Crystal	Symmetry	System	Functional	Remark	Surface formation energy with respect to the bulk and H2 molecules [J/m^2]
monoclinic SnGe3(100) slab	C2, monoclinic	10.4 Å film, hydrogen-capped	DFT-LDA	doubtful: it includes the strain energy of another functional's geometry	0.237
orthorhombic SiSn(100) slab	Pmna, orthorhombic	4.2 Å film, hydrogen-capped	SevenNet-l3i5 (machine-learned potential)	-	0.445